Simulation summary

According to LAK ΔSCF on r2SCAN geometries, an O atom (of a hydroxyl; neighbours Ga at 1.89 Å (which has 4 O), Zn at 2.14 Å (5 O), In at 2.27 Å (5 O); H at 1.005 and 2.28 Å; 1.0 Å from the defect) at two interstitial H from a split H2 (charge 0; as one H on metal and a hydroxyl; the metals nearest to either H are Zn at 1.7 Å, Zn at 1.8 Å, Ga at 2.3 Å, Zn at 2.5 Å and In at 2.7 Å) in amorphous In-Ga-Zn oxide (In:Ga:Zn = 1:3:6) (remark: a learned potential made the glass) has a core-level O 1s binding-energy shift (relative to its element's mean in the defect-free film) of 1.89 eV.
According to PBEsol on r2SCAN geometries, atomic Rh incorporated interstitially in silicon-rich a-SiN:H ([H] = 13 at.%) (q = 0, mean over supercells) (remark: not checked against measurements; the glass is a bond-switching model) has a barrier to migrate 10 Å from its lowest site of 2.56 eV.
According to CCSD(T)//ωB97X-D3(BJ), the gas-phase dissociative electron attachment e⁻ + SiCl2(OSiMe3) → SiCl2 + OSiMe3⁻ (remark: not checked against measurements) has a thermochemical threshold energy at 0 K of 0.89 eV.
According to PBEsol on rescaled r2SCAN geometries, phosphorus trapped by the titanium vacancy in Ti<sub>2</sub>N in P4<sub>2</sub>/mnm (P with 5 Ti and 1 N neighbors, host N shifted to off-lattice positions) (remark: not checked against measurements; the lowest interstitial has a host atom off its site, which may take a high barrier to reach; in the undisturbed crystal it would dissolve less, bind to vacancies more strongly and perhaps move faster) has a binding energy of interstitial P to the vacancy (positive if they attract, without zero-point energy) of 1.43 eV and a binding energy of interstitial P to the vacancy (positive if they attract, with zero-point energy from r2SCAN) of 1.45 eV.
According to RPBE//rev-vdW-DF2, the step in which adsorbed Ru(CH3)Cl3 and adsorbed H react to give adsorbed RuCl3 and adsorbed CH4 on Al/Ru-terminated RuAl(110) (remark: the saddle is only one stage's, and another may be higher; DFT didn't follow the whole path) has an activation barrier from the separately adsorbed reactants of 0.87 eV.
At the PBEsol ΔSCF on r2SCAN+rVV10 geometries level, a surface Ta atom (bonded to 10 Ta, and to 2 Cl of the adsorbate; 0.1 Å above the adsorbate-free surface's top heavy atom) beside the adsorbed product of the step WCl5 → WCl4* + Cl* on bare Ta(110) slab (surface coverage 0.81 nm⁻²) (remark: its lab check passed, but had no case like this; the product may have lower forms) shows a core-level Ta 4f7/2 binding energy (from the Fermi level, calibrated to one measured line) of 22.16 eV and a core-level Ta 4f7/2 binding-energy shift (relative to the substrate's own line) of 0.59 eV.
At the HSE06 level, a near-interface hydrogen interstitial in SiO<sub>2</sub>/4H-SiC(11-20) (0.1 Å into the amorphous SiO2 from interface 1, bonded to 1 C at charge +1, bonded to 2 Si at charge -1, Fermi level at the VBM of 4H-SiC, against H2 molecules) (remark: one site in one model; its depth differs with its charge; not checked against measurements) shows a formation energy (charge -1) of 4.02 eV.
According to r2SCAN on r2SCAN+rVV10 geometries, a C atom (in C6H16NSi; bonded to H, 2 C and N; one of 2 alike) of reacted SiH3(NiPr2) (split into C6H16NSi (on Ga and N) and H (on Ga)) on clean GaN(10-10) surface (surface coverage 1.01 nm⁻²) (remark: other products may be lower) has a Bader charge of C (ground state) of 0.33 e, a Bader charge of C (with the core hole, counting its charge) of -0.75 e, an adsorbate's gain of Bader electrons with the core hole (which overstates the charge transfer) of 0.18 and a range of the initial-state C 1s shifts over the like atoms (highest less lowest) of 0.13 eV.
According to PBE0-D3(BJ)/SMD//B3LYP-D4, the aqueous oxidation of the Si-H bond of SiH(GeH3)2-H (a cluster model of SiGe) by ClO⁻ (3 further explicit waters, etchant at 1 mol/L, multistep oxidation) (remark: this method missed its lab check; only the oxidant's O transfer was searched, and its Cl transfer may be much faster) has a Gibbs energy barrier at 25 °C (largest rise from the reactants or any minimum reached first) of 78.1 kJ/mol and a log10 of the Eyring rate per bond in s⁻¹ (25 °C, 1 mol/L of etchant) of -0.9.
According to RPBE on r2SCAN geometries, one impact of a neutral 25 eV C atom on reconstructed bare β-Si<sub>3</sub>N<sub>4</sub>(0001) (0 K slab, normal-incidence trajectory whose line lies 1.78 Å from N 0.8 Å under the top and 0.46 Å from Si 1.9 Å under the top) (remark: not checked against measurements; one trajectory, not a mean) has a lasting energy change (of the relaxed slab holding the C and whatever left it, at rest, over the untouched slab and the free projectile) of -5.74 eV.
At the r2SCAN with a full core hole level, an O atom (neighbours Zn at 1.99 Å (which has 4 O), In at 2.04 Å (4 O), In at 2.10 Å (5 O); 2.31 Å from the defect) at an O vacancy (charge +2; the missing O was bonded to 2 In, 1 Ga and 1 Zn; nearest metals In at 2.3 Å, Zn at 2.4 Å, In at 2.4 Å, Ga at 2.7 Å and Zn at 3.2 Å) in amorphous InGaZnO<sub>4</sub> quenched at 3 K/ps (1 eV line broadening, absolute energy scale set by the measured peak of ZnO) (remark: such values missed their lab check; a learned potential made the glass) shows a peak energy of the O K-edge absorption (5th of 5 peaks) of 543.1 eV.
According to r2SCAN+rVV10 with HSE06 band edges, a Pd dopant on a Cd site in wurtzite CdS in P6<sub>3</sub>mc (best-case growth conditions for incorporation, μ_Pd = -0.16 eV and μ_Cd = -0.79 eV with the elemental standard states as zero) (remark: the defect may not keep this charge in a larger cell; not checked against measurements) has a formation energy with Fermi level at valence band top (charge +2) of 1.73 eV.